First-principles data

* Ag2CuSnTe4(100) slab [I-42m], d_slab = 15.3 Å: DFT-LDA (remark: doubtful: it includes the strain energy of another functional's geometry) γ_surf 0.60 J/m²
* CuSn2, (001) film, about 12 Å thick: r2SCAN meta-GGA density of states within about 0.2 eV of the Fermi energy 0.476 states/eV per atom
* YCuSi [P6_3/mmc], lanthanum-for-yttrium substitution (La(Y)), 1 in every 8 substituted: AM05 (remark: doubtful: it includes the strain energy of another functional's geometry) energy of substitution 0.44 eV
* Mg6Bi2N(111) slab [Fm-3m], d_slab = 20.8 Å: r2SCAN meta-GGA E_vac − EF 3.46 eV
* AlB2-type HfB2 [P6/mmm], neutral B interstitial, 24-atom cell, Hf-rich: DFT (PBEsol) E_f 8.55 eV
* Pd4Te5S3 [P3m1], neutral tellurium vacancy (V(Te)) (site 2 of 5), 36-atom simulation cell: r2SCAN meta-GGA density of states within about 0.4 eV of the Fermi energy 0.396 states/eV per atom
* MgAu2F8 [C2/m], chlorine-for-fluorine substitution (Cl(F)) (site 1 of 3), 1 in every 24 substituted: r2SCAN+D4 calculated largest Eg near the Fermi energy 1.923 eV, calculated energy gap between occupied and unoccupied states 1.923 eV
* double perovskite barium indium tantalate, calcium-for-barium substitution (Ca(Ba)), with 25% calcium: r2SCANh calculated largest Eg near the Fermi energy 5.605 eV, calculated energy gap between occupied and unoccupied states 5.605 eV